Simulation summary

(110) MgRhCoSi surface (F-43m, No. 216), 8.2 Å film by PBEsol => work function 4.37 eV
(11-20) BaPdAg2 surface (R-3m, No. 166), 4.6 Å film by LDA => work function 2.47 eV
(100) LaRhAsF surface (P4/nmm, No. 129), 12.0 Å film by PBEsol => work function 3.66 eV
SrPdZnSn2, thin (100)-oriented layer, about 9 Å thick (on the ordered crystal's own axes), with Ni for the outermost Pd by HSE12s+SOC => work function 3.83 eV